DFT results

r2SCAN+U shifted to the HSE06 gap run on Y2CrTiO6 (P2_1/c, no. 14) finished: n(589 nm) at 24° from c = 2.22, refractive index along the b axis at 589 nm = 2.24, n (λ = 589 nm, E at 60° to a) = 2.25
r²SCAN run on Ag9Au2Sn (P4/mmm) finished: reflectance at 450 nm = 76 %, reflectance at 550 nm = 83 %, reflectance at 633 nm = 86 %, reflectance at 650 nm = 86 %
r²SCAN run on Ti3MoIr2 (P4/mmm, no. 123) finished: resistivity × MFP, worst axis = 26.8 ×10⁻¹⁶ Ω m²
r²SCAN run on La2NiGaSi2 (Imm2, no. 44) finished: partial DOS of La 5d states at E_F per eV and La atom = 0.64, partial DOS of La 4f states at E_F per eV and La atom = 0.064, partial DOS of Ni 3d states at E_F per eV and Ni atom = 0.50, partial DOS of Ga 4s states at E_F per eV and Ga atom = 0.030, partial DOS of Ga 4p states at E_F per eV and Ga atom = 0.29, partial DOS of Si 3p states at E_F per eV and Si atom = 0.26
r²SCAN run on NaAg2F4 (I4_1/amd, no. 141) finished: color coordinate L* = 31, a* (CIELAB colour) = 3, colour coordinate b* = -10, CIELAB chroma C* = 10
r²SCAN run on YPd2Zn9 (I4_1/amd, no. 141) finished: reflectance at 450 nm = 53 %, reflectance at 550 nm = 59 %, reflectance at 633 nm = 66 %, reflectance at 650 nm = 66 %
r²SCAN run on DyTiSi (P4/nmm) finished: shortest Ti–Si distance = 2.70 Å, shortest Dy–Si distance = 2.96 Å
r²SCAN run on Pd3CuAu4 (C2/m) finished: interband ε_2 at 3 eV = 11, interband ε_2 at 5 eV = 4.9
r2SCAN+rVV10 run on Ba5PtAs2O (Cmc2_1, no. 36) finished: calculated E_g^dir = 1.01 eV, bandgap calculated with spin–orbit coupling (SOC) = 0.91 eV
HSE06 run on Ni2AuSe3 (P-3m1, no. 164) finished: calculated band gap = 0.0 eV
r²SCAN run on ZnGaAl3 (P2_1/m, no. 11) finished: unscreened plasma energy of the conduction electrons = 9.82 eV, lowest unscreened intraband plasma energy over electric-field directions = 8.65 eV, lowest plasmon energy = 14.68 eV, −Re(ε)/Im(ε) at a wavelength of 633 nm = 3.1, fraction of incident sunlight absorbed by an opaque specimen = 8 %, VLT (10 nm film) = 10 %
r²SCAN run on Sr2AgAuP2 (P-6m2, no. 187) finished: interband ε_2 at 3 eV = 13, interband ε_2 at 5 eV = 7.4
r²SCAN run on La2Pt6SnSi (Pmmn, no. 59) finished: density of states at the Fermi level = 0.53 per eV per atom
r2SCAN+rVV10 run on Cs2Mn3Te4 (Ibam) finished: compression modulus = 22 GPa
r2SCAN+rVV10 run on C14H8AuFeN7 (C2/m, no. 12) finished: average Bader charge of Fe = 1.35 e, average Bader charge of Au = 0.29 e, average Bader charge of C = 0.41 e, average Bader charge of N = -1.15 e, average Bader charge of H = 0.08 e
r²SCAN run on ordered Ba1.5Sr3.5In2 (C2/m, no. 12) finished: calculated band gap = 0.0 eV